Computed values

r2SCAN meta-GGA predicts that tetragonal lithium beryllium tin selenide Li₂BeSnSe₄ [I4̄, #82] (P = 0.5 GPa) (remark: doubtful) has an electron effective mass of 0.37 electron masses. EAM (force field) predicts that Pd4Ag [R-3m] (+1% uniaxial strain along [11-20]) has a volume of 15.2 Å³ per atom. DFT (PBEsol) gives HgZn3S2Se2 [Pmm2] a bulk modulus of 67 GPa. DFT (PBEsol) predicts that trigonal Ta₃WSi₂C₆ [P3m1, #156] has a volume of 12.5 Å³ per atom. MACE-MPA-0 (machine-learned potential) predicts that VCrFe [P4/nmm] has a formation energy of -0.09 eV per atom. DFT (PBEsol) predicts that cubic chromium iron telluride CrFe₃Te₄ [P4̄3m, #215] has a volume of 22.6 Å³ per atom. PET-MAD-S 1.6 (machine-learned potential) gives monoclinic Ag₂InGa₄ intermetallic [C2/m, #12] (remark: without LO-TO splitting) a highest zone-center phonon of 210 cm⁻¹. r2SCAN meta-GGA predicts that tetragonal SnSi₄CGe₄ [I4̄m2, #119] has a volume of 20.0 Å³ per atom. DFT-LDA predicts that hexagonal rubidium potassium sodium phosphide RbKNaP [P6₃mc, #186] has a hole mass (harmonic mean over directions) of 1.004 m_e, a shear modulus (Hill average) of 11.71 GPa, a Young's modulus (Hill average) of 29.42 GPa, an elastic constant C11 of 40.30 GPa and an elastic constant C12 of 13.85 GPa. r2SCAN+SOC predicts that orthorhombic Hf₅ZrC₂P₂ [Amm2, #38] ((100)-plane biaxial strain: +1.5%) has a calculated band gap of 0.00 eV. rev-vdW-DF2 gives trigonal HfZr₄Se₅Te₅ [P3m1, #156] a formation energy of -1.11 eV per atom. r2SCAN+rVV10 gives TiVO3 [R3c] a magnetic moment of 0.00 μB per atom. DFT (PBEsol) predicts that trigonal Cu₅Rh₇ intermetallic [P3m1, #156] has a density of 11.19 g/cm³, a mean distance to the nearest neighbour of 2.588 Å, a lattice constant a of 2.641 Å, a lattice constant c of 25.50 Å and a mean distance from the Rh site to its 12 nearest neighbours of 2.643 Å. r2SCAN meta-GGA gives MgZr6Al [Amm2] a density of 5.739 g/cm³, a mean distance to the nearest neighbour of 3.079 Å, a lattice constant a of 8.856 Å, a lattice constant b of 6.249 Å and a lattice constant c of 18.78 Å. MACE-MPA-0 (machine-learned potential) gives Fe5In [Cmmm] a lowest optical phonon at the zone centre (negative if imaginary) of 93.79 cm⁻¹. GW (G0W0@LDA) gives rhombohedral KNbO3 [R3m] a calculated smallest direct gap of 4.506 eV. SCAN predicts that huanzalaite (magnesium tungstate) (uniaxial strain ε = -0.5% along [010]) has an energy relative to the unstrained cell of 0.185 meV/atom and a uniaxial stress, positive in tension of -0.921 GPa. PET-OMat-S (machine-learned potential) gives Mn3Pd4 [C2/m] (remark: not the ground state) a formation energy of -0.14 eV per atom. TM gives CsUAuSe3 [Cmcm] a density of states within about 0.4 eV of the Fermi level of 0.587 states/eV per atom, a spin polarisation near the Fermi level of 99.88 % and a largest spin moment on one atom of 2.092 μB. r2SCAN meta-GGA gives monoclinic Ag₂HgPbS₂Te₂ [C2, #5] (uniaxial strain ε = +2% along [010]) a density of states within about 0.2 eV of the Fermi level of 0.170 states/eV per atom, an energy relative to the unstrained cell of 0.669 meV/atom and a uniaxial stress, positive in tension of 0.374 GPa. DFT-LDA predicts that C10H6F6N2O2 [P-1] (at 6 GPa) has an electron effective mass of 1.64 electron masses. MACE-MPA-0 (machine-learned potential) predicts that YLuO3 [Pnma] (-1.5% biaxial strain in the (100) plane) has an energy relative to the unstrained cell of 5.023 meV/atom and a mean in-plane stress, positive in tension of -4.017 GPa. PET-OMat-S (machine-learned potential) predicts that orthorhombic Ni₂Cu₂Sn₃ intermetallic [Amm2, #38] has a formation energy of 0.04 eV per atom. r2SCAN meta-GGA predicts that wurtzite ZnSe [P63mc] (-0.75% uniaxial strain along [1-100]) has a hole mass (harmonic mean over directions) of 0.373 m_e, an energy relative to the unstrained cell of 0.321 meV/atom and a uniaxial stress, positive in tension of -0.602 GPa. In experiments on unstrained ZnSe (zincblende, F-43m), the hole mass is 0.6 m_e (300 K). PBEsol+SOC predicts that tetragonal IrMn intermetallic [P4/mmm, #123] ((001)-plane biaxial strain: +1%) has a density of states within about 0.4 eV of the Fermi level of 0.991 states/eV per atom, a largest spin moment on one atom of 2.147 μB and a largest orbital moment on one atom, in size of 0.067 μB. HSE06 hybrid DFT predicts that monoclinic Ni₂AgCu₅ intermetallic [C2/m, #12] (uniaxial strain ε = +3% along [001]) has a magnetic moment of 0.19 μB per atom. DFT (PBEsol) gives tetragonal Ag₄CuAl₅ intermetallic [P4/mmm, #123] a density of states within about 0.2 eV of the Fermi level of 0.371 states/eV per atom. BLYP+D3(BJ) gives Mg2SnSiAs4 [I-4] (+2% biaxial strain in the (100) plane) a hole mass (harmonic mean over directions) of 0.204 m_e. BEEF-vdW predicts that cubic NbCoCu₄ intermetallic [F4̄3m, #216] ((001) biaxial strain, ε∥ = +3%, ε⊥ = 0) has an energy relative to the unstrained cell of 23.79 meV/atom and a mean in-plane stress, positive in tension of 9.399 GPa. PET-OMat-S (machine-learned potential) gives tetragonal Ru₂RhAl intermetallic [P4/mmm, #123] a bulk modulus of 229 GPa. DFT (PBEsol) gives FeNi5Au2N2 [I4/mmm] a magnetic moment of 0.37 μB per atom. HSE06 hybrid DFT gives C4H14Br2CoN2O6 [P21/c] (on the lattice of C4H14Cl2CoN2O6) a hole mass (harmonic mean over directions) of 2.634 m_e and a largest spin moment on one atom of 2.694 μB.